Within PET-MAD-S 1.6 (machine-learned potential), Pb<sub>2</sub>SnSe<sub>2</sub>Te in I4mm (-2.25% uniaxial strain parallel to [100]) is found to have an energy relative to the unstrained cell of 1.973 meV/atom and a uniaxial stress, positive in tension of -0.894 GPa.
tetragonal WO3 in P4/ncc (+2.4% biaxial strain in the (001) plane) was studied in r2SCAN meta-GGA (remark: doubtful), where its hole mass (harmonic mean over directions) equals 1.599 m_e and its energy relative to the unstrained cell equals 7.510 meV/atom.
Within SevenNet-l3i5 (machine-learned potential), InAl2N3 in Cm is found to have a volume of 12.3 Å³ per atom.
NbO<sub>8</sub>Ti<sub>2</sub>W in Immm was studied in r2SCAN meta-GGA (remark: doubtful: it includes the strain energy of another functional's geometry), where its energy of formation equals -2.80 eV per atom.
SrHfCu<sub>8</sub>Ge<sub>2</sub> in Cmmm (ε<sub>biax</sub> = -2.4% in the (010) plane) was studied in DFT (PBEsol), where its density of states within about 0.4 eV of the Fermi level equals 0.416 states/eV per atom and its mean in-plane stress, positive in tension equals -6.212 GPa.
Within DFT (PBEsol), AgZn2InSe4 in I-42m (at 0.5 GPa) is found to have a mean electron mass of 0.04 electron masses.
NiSi<sub>2</sub> in Fm-3m (ε = -4.5% along [001], all other strain components zero) was studied in DFT-LDA, where its computed band gap equals 0.00 eV.
Within RPBE, a sheet of HfS2 (-2% uniaxial strain along a shortest lattice vector) is found to have a computed smallest direct gap of 1.972 eV.
Within GW (G₀W₀@PBE), HfSiO<sub>4</sub> in I-4m2 (+1.5% equibiaxial strain in (001), other strain components zero) is found to have a computed band gap of 6.26 eV. In experiments on unstrained HfSiO4 (amorphous), the band gap is 6.0 eV.
Within HSE06 hybrid DFT, WVSe4 in P-6m2 (on the lattice of WMoSe4) is found to have a largest spin moment on one atom of 1.283 μB.
Within MACE-MPA-0+D3(BJ) (machine-learned potential), spinel Mg<sub>2</sub>SiO<sub>4</sub> (-0.8% uniaxial strain parallel to [110]) is found to have an energy relative to the unstrained cell of 0.562 meV/atom and a uniaxial stress, positive in tension of -2.390 GPa.
BiTe in R-3m was studied in DFT (PBEsol), where its lattice constant a equals 4.780 Å, its lattice constant c equals 9.684 Å, its density equals 8.750 g/cm³, its mean distance to the nearest neighbour equals 3.197 Å, its shortest distance from Te to its first shell of neighbours equals 3.197 Å and its longest distance from Te to its first shell of neighbours equals 3.197 Å. Experimentally, BiTe (tsumoite, P-3m1) has a density of 8.23 g/cm³ (calculated from X-ray cell).
Nd3Fe4Ni9B2 in P6/mmm was studied in DFT (PBE) (remark: 4f levels left out), where its computed gap between filled and empty bands at the mesh's k-points, which can be wider than the band gap (0 if under 0.1 eV) equals 0.00 eV.
Within DFT-LDA, L12 LuAl<sub>3</sub> is found to have a density of states within about 0.2 eV of the Fermi level of 0.307 states/eV per atom.
InBNP in R3m was studied in PET-OMat-S (machine-learned potential), where its elastic constant C44 equals 44.04 GPa.
Ga<sub>3</sub>AlN<sub>4</sub> in Pm (ε<sub>biax</sub> = -1.5% in the (001) plane) was studied in DFT (PBEsol), where its lattice constant a equals 5.066 Å, its lattice constant b equals 3.118 Å, its lattice constant c equals 5.534 Å, its density equals 5.551 g/cm³, its mean distance to the nearest neighbour equals 1.907 Å and its shortest distance from Ga to its first shell of neighbours equals 1.924 Å.